Simulation summary

According to PBE+D3, a nanosheet of Bi₂Te₂S in R3̄m (2L) has an electron affinity of 4.5 eV.
At the PBE level, a (001)-oriented pseudobrookite-type MgTi₂O₅ surface (15.2 Å thick) shows an electron affinity of 3.9 eV.
When the (110) surface of AlSb (F-43m) is measured, the electron affinity is 3.65 eV (single crystal, (110) face, photoelectric threshold minus gap). At the RPBE+D3 level, a (110)-oriented AlSb surface (4.4 Å thick) shows an electron affinity of 3.6 eV.
As measured, HfO2 (phase not stated) has an electron affinity of 2.7 eV. At the PBEsol level, the (100) surface of HfO2 in Pca21 (5.2 Å film) shows an electron affinity of 3.4 eV.
At the PBE level, the (11-20) surface of Hg3S2Te in P3m1 (6.6 Å film) shows an electron affinity of 4.6 eV.
At the PBEsol level, a (100)-oriented ordered Cd₀.₂Zn₀.₈Se surface in I4̄m2 (8.2 Å thick) shows an electron affinity of 4.0 eV.
According to PBEsol, a (112̄0)-oriented Si₃Ge₂Sn surface in P3m1 (4.0-Å-thick slab passivated with hydrogen) has an electron affinity of 3.1 eV.
At the PBE level, a (110)-oriented chalcopyrite CdGeAs₂ surface (4.2 Å thick) shows an electron affinity of 4.2 eV.
At the LDA level, a sheet of InGaSSe in P3m1 (1 layer) (remark: doubtful) shows an electron affinity of 4.7 eV.
According to PBE+D3(BJ), a sheet of SrH4O3 in Pmc21 (2 layers) has an electron affinity of 2.2 eV.
When CuInS2 (chalcopyrite, I-42d) is measured, the electron affinity is 4.04 eV. According to LDA, a (110)-oriented chalcopyrite CuInS₂ surface (7.8 Å thick) has an electron affinity of 4.5 eV.
Measurements on AlAs (F-43m) find an electron affinity of 3.5 eV (approximate value). According to PBEsol, a (101̄0)-oriented WZ AlAs surface (17.4 Å thick) has an electron affinity of 3.9 eV.
According to PBEsol+D3(BJ), a (010)-oriented ordered Ge₀.₅Si₀.₅O₂ surface in Cmmm (6.1 Å thick) has an electron affinity of 5.5 eV.
At the PBEsol level, a (100)-oriented Cd₂ZnTe₃ surface in I4̄m2 (6.7 Å thick) shows an electron affinity of 3.7 eV.
According to r2SCAN, a (100)-oriented ordered Si₀.₅Ge₀.₅ surface in Ama2 (3.9-Å-thick slab passivated with hydrogen) has an electron affinity of 2.8 eV.
According to vdW-DF-cx, a nanosheet of ordered W₀.₅Mo₀.₅S₂ in C2/m (layer count 1) has an electron affinity of 4.0 eV.